First-principles data

SiHCl3* → SiCl3* + H* on C-precovered, Si-terminated Mo3Si(110) (8.9 C/nm²), 1.35 nm² cell by optB88-vdW//rev-vdW-DF2 (remark: the same calculation in rev-vdW-DF2 missed its lab check on clean surfaces' barriers; the surface itself rearranges; may include a further rebuilding of the surface; any barrier to entering the layer is left out) => transition-state energy relative to the gas-phase reactant 0.04 eV
reaction Ru(CH3)Cp(CO)2* → Ru(CH2)Cp(CO)2* + H* on Ru(0001) precovered with 10.1 O per nm², 1.59 nm² cell by r2SCAN+rVV10//rev-vdW-DF2 (remark: the same calculation in rev-vdW-DF2 missed its lab check on clean surfaces' barriers; any barrier to entering the layer is left out) => transition-state energy relative to the gas-phase reactant 0.01 eV
SiH3Cl* → SiH2Cl* + H* on the Si-terminated tetragonal MoSi2(112) surface with 4.0 PF3/nm² preadsorbed, 1.24 nm² cell by r2SCAN+rVV10//rev-vdW-DF2 (remark: the same calculation in rev-vdW-DF2 missed its lab check on clean surfaces' barriers; the layer has a lower arrangement that the search missed; the search may have missed a lower arrangement of the layer) => transition-state energy relative to the gas-phase reactant -0.03 eV, coverage-induced shift of the transition-state energy from its clean-surface value, both relative to the gas phase -0.04 eV
the reaction CH3CH2OH* → CH2CH2OH* + H* on Ir(111) precovered with 2.5 Me-amd per nm², 1.61 nm² cell, Me-amd: N,N'-dimethylacetamidinate by optB88-vdW//rev-vdW-DF2 (remark: the same calculation in rev-vdW-DF2 missed its lab check on clean surfaces' barriers; any barrier to entering the layer is left out) => transition-state energy relative to the gas-phase reactant 0.23 eV
reaction MoHCp(CO)3* → MoH(CO)3* + (Cp)* on Mo(110) precovered with 9.1 NH per nm², 1.75 nm² cell by r2SCAN+rVV10//rev-vdW-DF2 (remark: the same calculation in rev-vdW-DF2 missed its lab check on clean surfaces' barriers; the layer has a lower arrangement that the search missed; the barrier may be far too high, as the path may not begin at the reactant's lowest pose; only an estimate, as no saddle converged) => transition-state energy relative to the gas-phase reactant -1.53 eV
Ti(CH3)Cl3* → Ti(CH3)Cl2* + Cl* on Si-terminated C54-TiSi2(111) with preadsorbed CH3 at 8.8 nm⁻², 1.36 nm² cell by rev-vdW-DF2 (remark: this method missed its lab check on clean surfaces' barriers; the barrier may be too high, as the path starts above the reactants' lowest state; the surface itself rearranges; the layer rearranges into a higher form than its reference, and a lower one may exist; may include a further rebuilding of the surface) => transition-state energy relative to the gas-phase reactant 1.57 eV
reaction Cu(Me-amd)* → Cu(CH3NC(CH3)NCH2)* + H* on Al-terminated θ-CuAl2(001) precovered with 21.9 Cu per nm², 1.46 nm² cell, Me-amd: N,N'-dimethylacetamidinate by r2SCAN+rVV10//rev-vdW-DF2 (remark: the same calculation in rev-vdW-DF2 missed its lab check on clean surfaces' barriers; the layer has a lower arrangement that the search missed; the surface itself rearranges; counts from the reactant's rearranged layer; the top may be too high, as its layer is in a higher form than the reactant's; the layer is metastable) => transition-state energy relative to the gas-phase reactant -4.23 eV
the reaction Rh(hfac)(CO)2* → Rh(CF3C(O)CC(CF3)O)(CO)2* + H* on Rh(211) precovered with 5.6 Al per nm², 1.78 nm² cell, hfac: hexafluoroacetylacetonate by r2SCAN+rVV10//rev-vdW-DF2 (remark: the same calculation in rev-vdW-DF2 missed its lab check on clean surfaces' barriers; the barrier may be too low, as DFT didn't follow the whole path; the slab's lower magnetic state isn't used) => transition-state energy relative to the gas-phase reactant -3.99 eV
reaction SiH3CH3* → SiH2CH3* + H* on Si-terminated PtSi(011) (axes b < a < c) precovered with 4.4 PF3 per nm², 1.58 nm² cell by RPBE//rev-vdW-DF2 (remark: the layer has a lower arrangement that the search missed; counts from the reactant's rearranged layer; the search may have missed a lower arrangement of the layer; any barrier to entering the layer is left out) => transition-state energy relative to the gas-phase reactant 1.17 eV
reaction AlCpI2* → AlI2* + (Cp)* on Al-terminated Ni2Al3(10-11) by r2SCAN+rVV10//rev-vdW-DF2 (remark: the same calculation in rev-vdW-DF2 missed its lab check) => transition-state energy relative to the gas-phase reactant -2.34 eV
elementary step Si2Cl6* → 2 SiCl3* on a CoSi2(111) slab with Si termination and 3.6 CO/nm² precoverage, 1.12 nm² cell by RPBE//rev-vdW-DF2 (remark: only an estimate, as no saddle converged) => transition-state energy relative to the gas-phase reactant 2.58 eV
cleavage of the bond between Al and CH3CH(CH2)CH3 in CpAl(CH3CH(CH2)CH3)2* yielding CpAl(CH3CH(CH2)CH3)* + CH3CH(CH2)CH3* on the Al/Ru-terminated RuAl(110) slab by RPBE//rev-vdW-DF2 (remark: the barrier may be too low, as DFT didn't follow the whole path) => transition-state energy relative to the gas-phase reactant -0.09 eV
surface Al(C2H5)3 splitting into Al(C2H5)2 and C2H5, all adsorbed, on Al/Ir-terminated IrAl(110) precovered with 6.8 Cl per nm², 1.02 nm² cell by RPBE//rev-vdW-DF2 (remark: any barrier to entering the layer is left out; the saddle is mainly another motion than the bond's breaking) => transition-state energy relative to the gas-phase reactant 0.56 eV
the reaction RhCl(CO)2* → RhCl(CO)* + CO* on Al/Rh-terminated RhAl(110) precovered with 5.9 CH3 per nm², 1.01 nm² cell by optB88-vdW//rev-vdW-DF2 (remark: the same calculation in rev-vdW-DF2 missed its lab check on clean surfaces' barriers; any barrier to entering the layer is left out) => transition-state energy relative to the gas-phase reactant -2.29 eV
surface step Co(CO)3(NO)(ads) → Co(CO)3(ads) + NO(ads) on Al/Co-terminated CoAl(110) with a preadsorbed CH3 coverage of 4.4 nm⁻², 0.91 nm² cell by r2SCAN+rVV10//rev-vdW-DF2 (remark: the same calculation in rev-vdW-DF2 missed its lab check on clean surfaces' barriers; the barrier may be too high, as the path starts above the reactants' lowest state; the saddle has no imaginary mode on a rigid slab; the energy of spin polarization is rev-vdW-DF2's; the layer rearranges into a higher form than its reference, and a lower one may exist; the slab's lower magnetic state isn't used) => transition-state energy relative to the gas-phase reactant -1.96 eV
reaction HCl* → Cl* + H* on Ru/Si-terminated CsCl-type RuSi(110) precovered with 3.1 Cl per nm², 0.97 nm² cell by rev-vdW-DF2 (remark: this method missed its lab check on clean surfaces' barriers; any barrier to entering the layer is left out) => transition-state energy relative to the gas-phase reactant -0.19 eV